Within PBEsol on r2SCAN geometries, one impact of a neutral 5 eV F atom on F-passivated 2×1 Si(100) surface with each dimer atom capped by a single F (θi = 0°, b = 1.31 Å from Si at −2.5 Å and 0.63 Å from Si at −3.9 Å relative to the top, T_slab = 0 K, at max force on the projectile) (remark: not checked against measurements; one trajectory, not a mean) is found to have a potential energy U, with U = 0 for the slab at rest and the projectile infinitely far away of -0.87 eV.
Within PBEsol on r2SCAN geometries, one impact of a neutral 25 eV Xe atom on monoclinic HfO2(-111) after fluorination to a coverage of 18.3 F/nm² (normal-incidence trajectory, lateral offset 1.14 Å from F (1.0 Å above top) and 1.30 Å from Hf (0.5 Å below top), T = 0 K, evaluated when the force on the projectile is greatest) (remark: not checked against measurements; one trajectory, not a mean) is found to have a potential energy U, with U = 0 for the slab at rest and the projectile infinitely far away of 10.93 eV.